formula	space group	method	result	lab value
tin thiohypodiphosphate (Sn2P2S6)	R-3	HSE06+D3	calculated smallest direct band-gap energy Eg,dir 2.26 eV; mass density 3.56 g/cc; formation energy with respect to competing phases 74 meV per atom	Sn2P2S6 (monoclinic, first modification): density = 3.55 g/cm³ (X-ray density)
Mg6Ge2C3	C2/m	DFT-HSE06	calculated Eg 0.6 eV	-
Sb3AsS6	Pmc21	r2SCAN+rVV10	V/N 24 Å³/atom	-
BaCo2(PO4)2	R-3	r2SCAN+U	mass density 4.66 g/cc; formation energy with respect to competing phases -23 meV per atom	-